First-principles data

We ran RPBE//rev-vdW-DF2 on the reaction O₂* → 2 O* on Ir(211) precovered with 1.6 MeCp per nm² (slab area 1.82 × 10⁻¹⁴ cm² per cell) (remark: no saddle was found on the path) and found that its energy of the proposed path's top above the separately adsorbed products is 2.54 eV.
When the conversion of one adsorbed H₂O₂ to 2 adsorbed OH species on the molybdenum (110) surface precovered by CH₂CHCH₂ at an areal density of 2.7 per nm² (slab area 1.12 × 10⁻¹⁴ cm² per cell) is calculated with optB88-vdW//rev-vdW-DF2 (remark: the same calculation in rev-vdW-DF2 missed its lab check on clean surfaces' barriers; no saddle, as the path falls straight to the products; a reactant or product has no intact minimum), the energy of the proposed path's top above the separately adsorbed products is 5.18 eV and the energy of the proposed path's top relative to the gas-phase reactant is -0.81 eV.